Calculated properties

At the r2SCAN level, the (110) surface of Pt5Pd3 in P4/mmm (9.8 Å film) shows a density of states within about 0.2 eV of the Fermi level of 1.665 states/eV per atom.
According to TM, Ag2FeSnSe4 in Pmn2_1 (remark: not the ground state) has a net magnetic moment of 0.50 μB/atom.
At the r2SCAN level, Sc6Ru5Sn in Immm shows a lattice constant a of 4.562 Å, a lattice constant b of 6.615 Å, a lattice constant c of 13.64 Å, a density of 7.211 g/cm³, a mean distance to the nearest neighbour of 2.751 Å and a shortest distance between two atoms of 2.725 Å.
According to HSE06, the (11-20) surface of ZnMoN2 in P63/mmc (7.2 Å film) has a calculated smallest direct gap of 0.749 eV.
At the HSE06 level, Ti4Hf2Ir4Co2Al3Ga in Fmm2 shows a calculated band gap of 0.00 eV.
At the rev-vdW-DF2 level, La2Pd4GeAs3 in C222 shows a density of states within about 0.4 eV of the Fermi level of 0.417 states/eV per atom.
According to r2SCAN, Cu2Si in P-62m has a density of states within about 0.4 eV of the Fermi level of 0.245 states/eV per atom.
According to r2SCAN, Y3O in R-3c has a lattice constant a of 6.199 Å and a lattice constant c of 16.83 Å.
At the r2SCAN level, a neutral Au-on-Zr antisite (Au_Zr) in Zr3PtNiAuZn3 in P3 (simulation box of 27 atoms) shows a density of states within about 0.4 eV of the Fermi level of 0.565 states/eV per atom.
According to WC, GdBi in Fm-3m has a largest spin moment on one atom of 6.941 μB.
At the PBEsol level, the (100) surface of ZrFe4Si2 in P42/mnm (6.8 Å film) shows a net magnetic moment of 0.65 μB/atom.
At the HISS level, LaFeO3 in R-3c shows a net magnetic moment of 1.00 μB/atom. In the lab, LaFeO3 (orthorhombic perovskite, Pnma) shows a saturation moment per atom of 0.0088 μB (single crystal, in a saturating field, weak ferromagnetic moment of canted antiferromagnet).